compound  symmetry  functional  remark  energy relative to the composition-weighted average of Sn₂S₃Se and Sn₂S₃Te in their R3̄m forms [meV/atom]
Sn₄S₆TeSe  R3m, no. 160  SCAN  doubtful: it includes the strain energy of another functional's geometry  4.188